First-principles data

formula  symmetry  method  volume [Å³/atom]
intermetallic In2SnBi  Pmmn  r²SCAN+rVV10  27.9
potassium erbium yttrium selenide K3Er2YSe6  C2/m  r²SCAN+rVV10  28.1